Calculated properties

one Ir atom on a free-standing graphene membrane with an O-substituted one-ring nanopore (6 C atoms missing, 6 rim atoms replaced by O) was studied in r2SCAN+rVV10 (remark: this method missed its lab check), where its transition-state energy relative to the isolated atom, for passage through the sheet equals -0.25 eV, its transition-state energy for passing through the sheet, relative to bulk Ir equals 7.34 eV and its transition-state energy for passing through the sheet, relative to an adatom on the pristine sheet equals 0.95 eV.

La at Zr's lattice site in an m-ZrO2(010) stack between TiN(001) electrodes, excess O 5.5 nm⁻² (in m-ZrO2, 8.5 Å from the outermost atomic plane of the electrode at interface 1, coordinated by 7 O, 9.2×10¹³ cm⁻²) was studied in r2SCAN (remark: one site in one model), where its charge state adopted at the electrode's Fermi energy equals -1 e, its defect-to-electrode electron transfer (Bader charge analysis) equals -0.33, its Bader charge on La equals 2.14 e and its closest-neighbor bond length of the La atom, to O equals 2.25 Å.

Within r2SCAN+rVV10, Cu_3 cluster on the clean RuO2(110) surface (putative global minimum, unreacted with the surface) (remark: this method missed its lab check; the slab's magnetism may be an artefact) is found to have an energy per atom to break the cluster up completely into isolated adatoms on the surface of 0.79 eV, an E_detach (one atom to an isolated adatom) of 0.84 eV, a formation energy per atom with respect to bulk metal of 0.89 eV and an E_bind per atom, free-atom reference (positive = stable) of 3.24 eV.

A Ta-for-Si substitution in 4H-carborundum (quasi-cubic Si site, spin moment 0 μB in charge state +1 and 1 μB in charge state 0) was studied in HSE06, where its E(+1/0) - E_VBM equals 2.51 eV and its E_CBM - E(+1/0) equals 0.63 eV.

Within r2SCAN+rVV10, the etch step *Sr + *OH + HCl(g) + H2O(g) → *Sr-Cl + H2O(g) + H2O(g) (HCl turning OH into H2O, with H2O as the proton's relay, with its Cl going to Sr) on hydroxylated tetragonal SrTiO3(001), SrO-ended, with 3.3 OH that bridge two Sr and 3.3 lattice OH per nm² (lateral cell area of 1.21 nm²) (remark: the surface is metastable, as it has a lower form) is found to have a ZPE(separated products) − ZPE(separated reactants) of 0.08 eV.

Within PBE0-D4//rev-vdW-DF2, solid C3H9Cl3N2Si (SMILES CN(C)N(C)[Si](Cl)(Cl)Cl) (molecular crystal, sp. gr. P21/c, Z(primitive) = 4) (remark: the same calculation in rev-vdW-DF2 missed its lab check on differences between like compounds; melting and decomposition are ignored) is found to have a log₁₀(P_sat/Pa) at -25 °C of 0.8, a log₁₀(P_sat/Pa) at 25 °C of 3.2, a log₁₀(P_sat/Pa) at 75 °C of 4.9 and a sublimation temperature at 1 Torr vapor pressure of 274 K.

Within HSE06 + Boltzmann transport with a constant mean free path, NaZn4Sb3 (space group P6_3/mmc, hexagonal) (DFT-r2SCAN optimised crystal structure) (remark: the same calculation in r2SCAN missed its lab check; its Fermi surface is small, so slight doping could change this greatly; it has a gap, or nearly one, in some functional, so may be no metal; the mean Hall coefficient's sign depends on the scattering that is assumed; may not be converged; so anisotropic that a polycrystal's value can lie far from the mean) is found to have a weak-field ordinary Hall coefficient at 295 K with the magnetic field along the a axis of 335 ×10⁻¹⁰ m³/C, an ordinary weak-field Hall coefficient at 295 K with the field along the c axis (negative for electron-like carriers) of -589 ×10⁻¹⁰ m³/C and an ordinary R_H at 295 K (low-field limit, directional average, negative if electron-like) of 26.7 ×10⁻¹⁰ m³/C.

the acid dissociation [Ru(C3H4N2)(H2O)5]²⁺ ⇌ [Ru(C3H4N2)(OH)(H2O)4]⁺ + H⁺ in water (ligand, in any protonation state: imidazole) was studied in ωB97M-V/SMD//B3LYP-D4 with 12 explicit outer waters (remark: this method missed its lab check; the method's mean absolute error on like measurements is 1.6 log units), where its pKa (25 °C) equals 8.3 and its Δ_rG° at 25 °C equals 47.2 kJ/mol.

Cr on In's site in bixbyite In2O3 (space group Ia-3) (charge +1, spin 1, on the In site with 6 O at a mean 2.19 Å, about C2 symmetry, nucleus: Cr with 6 O at 1.90 to 2.12 Å, part of the defect and with the most spin) was studied in HSE06 (remark: transition-metal guests' couplings missed their lab check; the orbital term is left out, and may be large), where its smallest-magnitude principal HFCC A_ii(⁵³Cr) equals 13.4 MHz, its intermediate-magnitude principal value of the ⁵³Cr hyperfine tensor equals 31.0 MHz, its largest-magnitude principal value of the ⁵³Cr hyperfine tensor equals 38.6 MHz and its core-polarization contribution to the ⁵³Cr isotropic hyperfine constant equals 59.4 MHz.

the first intermediate along the reaction coordinate for breaking the Si-N bond of Si(OH)3-NHSiF3 (a cluster representing silicon nitride) with HF2⁻ in aqueous medium (3 further explicit waters, etchant at 1 mol/L, associative path; at this point: adduct) was studied in B3LYP-D4/C-PCM, where its length of the Si–N bond to the leaving group equals 1.751 Å, its d(Si–F) of the new bond equals 1.747 Å and its angle θ between the newly formed bond and the bond to the leaving group (LG) equals 88 deg.

Within HSE06 on r2SCAN geometries, an In atom (bonded to 6 O; to 5 O without the defect; 3.09 Å from the defect) at interstitial H (charge -1; as a hydroxyl; nearest metals Ga at 2.4 Å, In at 2.4 Å, Zn at 2.6 Å, In at 2.8 Å and In at 3.1 Å) in a-In–Ga–Zn–O with cation ratio In:Ga:Zn = 10:1:1 (remark: such values missed their lab check, which had only other elements; a learned potential made the glass; metals trap two of the electrons, and in HSE06 such forms are almost never as stable as charge +1; includes a lasting rearrangement of the glass) is found to have a ¹¹⁵In nuclear quadrupole coupling constant (C_Q) of -184 MHz.

dissociative electron ionisation of isolated InCl3(NH3) (products: InCl3, NH3⁺, 2 e⁻) was studied in B2GP-PLYP-D3(BJ)//ωB97X-D3(BJ) (remark: not checked against measurements), where its thermochemical threshold E_th(0 K) equals 11.30 eV.

Within a collision-limit estimate on ωB97M(2)//PBE0-D3(BJ), the gas-phase reaction [Sr(acac)2]2 → 2 Sr(acac)2 (acac: acetylacetonato) (remark: not checked against measurements) is found to have an upper bound on log10(k∞/s⁻¹) at 200 °C of -0.9, an upper bound on log10(k∞/s⁻¹) at 300 °C of 2.6 and an upper bound on log10(k∞/s⁻¹) at 400 °C of 5.1.

gaseous TiEtCl3⁻ (doublet, anion of: trichloro(ethyl)titanium) was studied in ωB97X-D3(BJ), where its Hirshfeld charge on Ti equals 0.29 e, its ethyl ligand charge (Hirshfeld) equals -0.29 e, its least positive Hirshfeld charge at a single Cl center equals -0.34 e, its most positive stockholder (Hirshfeld) charge of any Cl atom equals -0.32 e, its Hirshfeld spin population ρ_spin(Ti) equals 0.91 and its Hirshfeld spin population on the ethyl ligand equals 0.01.

Within optB88-vdW//rev-vdW-DF2, CHCCHO adsorbed on Co(0001) (remark: the same calculation in rev-vdW-DF2 missed its lab check) is found to have a binding energy to the surface (negative if bound) of -3.21 eV and a ΔE_form with CH4, H2O and H2 gases as the energy reference of 3.57 eV.

Within ωB97X-D3(BJ), gaseous GaMe(NH2)⁻ (singlet, anion of: amido(methyl)gallium) is found to have an energy of zero-point vibrations of 1.569 eV and a highest normal-mode frequency (harmonic) of 3653 cm-1.